First-principles data

Compound & Space group & Case & Method & Remark & Result \\
\hline
hydrogen interstitial (H_i) in the vicinity of the SiO$_2$–4H-SiC(1$\bar{1}$00) interface & - & 2.0 Å into the 4H-SiC from interface 1, bonded to 1 C + 1 Si at charge +1, bonded to 1 C at charge -1 & HSE06 & one site in one model; a metastable level; this method missed its lab check; includes rebonding & fixed-geometry 0 → -1 level above the valence-band edge of 4H-SiC 3.67 eV; relaxation energy after the vertical transition from charge 0 to -1 2.12 eV; fixed-geometry -1 → 0 level above the valence-band edge of 4H-SiC 0.20 eV; relaxation energy after the vertical transition from charge -1 to 0 1.35 eV; 1D configuration coordinate offset ΔQ, charge states 0/-1 7.6 amu^½ Å \\
pair of neutral F and Sn atoms in vacuum & - & lowest state found, φ defined by V(r) = (Z_1Z_2e²/4πε_0r)φ(r) & scalar-relativistic r²SCAN & not checked against measurements & screening function at r = 0.2 Å 0.257; screening function at r = 0.25 Å 0.198; screening function at r = 0.3 Å 0.156; screening function at r = 0.35 Å 0.126; screening function at r = 0.4 Å 0.104; screening function at r = 0.45 Å 0.0852 \\
amorphous In-Ga-Zn oxide (In:Ga:Zn = 2:1:2) & - & O atom (bonded to 2 In, 1 Ga and 1 Zn at 1.82 to 2.40 Å), defect-free, quenched sample 1 & r²SCAN & such values missed their lab check; a learned potential made the glass & ¹⁷O quadrupolar coupling constant C_Q 3.36 MHz; asymmetry parameter of the nuclear quadrupole interaction 0.53 \\
low-k organosilicate glass (SiCOH) with a 1:1 CH3:Si ratio (Si$_{22}$C$_{22}$O$_{33}$H$_{66}$ supercell) & - & one CH4 molecule, bottleneck geometry for a single cell: centre to nearest atom of the empty glass 2.01 Å, shortest guest–glass separation H···H 2.11 Å & r²SCAN on r²SCAN+rVV10 geometries & not checked against measurements; the glass is a bond-switching model; what the saddle joins is unconfirmed; a lower path may be missing; the top is approximate, as no saddle converged & gas permeation barrier, taken as the maximum insertion energy along the easiest path through the glass with respect to the free gas 0.28 eV; diffusion energy barrier ΔE$_{diff}$ (top of the easiest pathway through the glass, with the lowest-energy site as zero) 0.32 eV \\
the reaction CH2C* → CH2* + C* on Si-terminated NbSi2(10-12) & - & - & rev-vdW-DF2 & not checked against measurements & Δ$_r$E for separately adsorbed species 0.40 eV \\
amorphous 1:3:2 indium-gallium-zinc oxide & - & O atom (bonded to 2 Ga and 1 Zn; 2.71 Å from the defect) at an O vacancy holding two H (charge +2; as one H on metal and a hydroxyl; the missing O was bonded to 2 Ga and 1 Zn; nearest metals Ga at 1.7 Å, Zn at 1.9 Å, Ga at 2.5 Å, Ga at 3.1 Å and In at 3.5 Å) & r²SCAN & not checked against measurements; a learned potential made the glass; without the cell's charged background, about 0.2 eV higher per unit of positive charge; with the core hole its sign may differ & initial-state oxygen 1s core-electron binding energy minus its mean value in the film without defects -0.09 eV; initial-state O 1s core-level shift (CLS) from the same atom's binding energy in the pristine structure -0.22 eV \\
beta1-ZnNi & P4/mmm, tetragonal & at the r2SCAN equilibrium geometry & HSE06 & - & mean Fermi velocity v$_F$ 11.3 ×10⁵ m/s \\
wurtzite AlN with La on 16.7% of the cation sites & - & (0001) film at +1% biaxial strain, one quasi-random Al40La8N48 cell, uniform polarization reversal through the layered hexagonal structure & HSE06 on r²SCAN+rVV10 geometries & not checked against measurements & ferroelectric switching barrier 397.2 meV per formula unit \\
aluminium & Fm$\bar{3}$m, cubic & shear plane (001), shear direction [100], remaining stresses zero & r²SCAN & this method missed its lab check; in r2SCAN an instability sets in before the peak & theoretical strength in shear τ$_{th}$ (first local maximum of the Cauchy stress) 5.92 GPa; normalized ideal shear strength τ$_{max}$/G 0.122 \\
2D GeS (monolayer, SnS prototype) & - & at -2% strain along the armchair axis with the other axis held, uniform polarization reversal at fixed lattice, s is the path length over all atoms & r²SCAN+rVV10 & not checked against measurements & energy at reaction coordinate s = 0.2 Å with respect to the initial structure 86.8 meV per 4-atom cell; energy at reaction coordinate s = 0.41 Å with respect to the initial structure 354.6 meV per 4-atom cell; energy at reaction coordinate s = 0.64 Å with respect to the initial structure 525.1 meV per 4-atom cell; energy at reaction coordinate s = 1.02 Å with respect to the initial structure 284.4 meV per 4-atom cell; energy at reaction coordinate s = 1.35 Å with respect to the initial structure 244.3 meV per 4-atom cell \\
amorphous 5:1:3 indium-gallium-zinc oxide & - & Zn atom (bonded to 3 O; to 4 O without the defect; 1.73 Å from the defect) at an O vacancy (charge 0; the missing O was bonded to 1 Ga and 2 Zn; nearest metals Ga at 1.6 Å, Zn at 1.7 Å, Zn at 1.7 Å, Zn at 3.0 Å and Zn at 3.2 Å) & HSE06 on r²SCAN geometries & such values missed their lab check; a learned potential made the glass; the sign means little, as η is near 1 & QCC C_Q for Zn-67 10.0 MHz \\
the gas-phase dissociative electron attachment e⁻ + GaFCl2 → GaCl2 + F⁻ & - & - & ωB97M-V//ωB97X-D3(BJ) & not checked against measurements & reaction threshold energy from thermochemistry at 0 K 1.81 eV \\